crystal & space group & functional & result \\
\hline
Pd3GaAs & Pmc21 & DFT-r2SCAN & mean Bader effective charge Q_B of Pd -0.26 e; mean Bader effective charge Q_B of Ga 0.64 e; mean Bader effective charge Q_B of As 0.15 e \\
sodium cerium oxide Na₅CeO₅ & C2/m & DFT-r2SCAN & mean Bader effective charge Q_B of Na 0.85 e; mean Bader effective charge Q_B of Ce 2.27 e; mean Bader effective charge Q_B of O -1.31 e \\